Relaxed structures from a DFT study of the aqueous cleavage of the Zn-O bond of Zn(OH)(H2O)2-OGa(OH)2(H2O) (a cluster model of an oxide of In, Ga, Zn or Sn, such as IGZO or ITO) by HCl; 3 further explicit waters, its parts already together

They can include metastable forms and fragments. Learned potentials proposed many of the starting structures.

An intermediate (1 Cl, 1 Ga, 16 H, 10 O and 1 Zn atoms, singlet), relaxed in B3LYP-D4 in a continuum of water:
29
pbc="F F F"
O 0.008 0.499 -3.237
Ga 1.309 1.258 0.487
O 2.26 -0.285 0.038
O 0.315 1.91 -0.953
O 0.072 0.554 1.729
Zn -0.813 -1.276 1.684
O 2.319 2.649 1.145
O -1.125 -2.137 -0.164
O -2.725 -0.301 1.314
Cl -1.425 -2.306 3.626
O 0.868 -1.701 -1.816
O -2.341 1.506 -0.624
O 1.167 -2.167 1.554
H 0.65 0.805 -3.895
H 3.209 -0.137 -0.082
H 2.875 2.372 1.888
H 0.501 2.846 -1.124
H 0.16 1.071 -2.439
H 0.559 -0.993 -2.431
H -1.934 -1.819 -0.592
H -3.078 0.162 2.089
H -2.618 0.394 0.603
H 1.469 -1.219 -1.195
H -0.378 -1.987 -0.83
H 1.729 -1.527 1.034
H -1.367 1.664 -0.747
H -2.653 1.171 -1.478
H 1.574 -2.222 2.431
H -0.586 1.218 1.985

The reactants' complex (1 Cl, 1 Ga, 16 H, 10 O and 1 Zn atoms, singlet), relaxed in B3LYP-D4 in a continuum of water:
29
pbc="F F F"
O 0.637 -1.228 2.113
Ga -1.103 -0.543 2.027
O -2.233 -1.61 3.013
O -1.205 1.292 2.331
O -1.426 -0.546 0.168
Zn -0.086 0.424 -1.09
O 1.144 1.596 -2.426
O 0.842 -3.057 0.091
O -1.645 0.684 -2.558
Cl 2.464 3.244 -0.137
O 0.467 -1.417 -2.007
O 1.7 0.175 0.099
O -0.516 2.253 -0.062
H 0.973 -1.392 3.006
H -3.085 -1.177 3.169
H 1.699 2.192 -1.863
H -0.698 1.581 3.104
H 1.774 1.045 -2.917
H 0.82 -2.461 0.884
H 1.707 -3.493 0.119
H -1.587 1.522 -3.045
H -2.535 0.672 -2.17
H 0.631 -2.08 -1.278
H -0.24 -1.795 -2.554
H -0.765 2.01 0.877
H 1.483 -0.269 0.96
H 2.066 1.063 0.299
H 0.332 2.748 0.015
H -1.614 -1.435 -0.169
